DFT results

* tetragonal BaLa2Nb2O9 in #139: TASK mean electron mass 0.48 m_e
* tetragonal CaAg2Ge2 in #139, +3% biaxial strain in the (001) plane: DFT (r2SCAN) strain normal to the (001) plane -2.850 %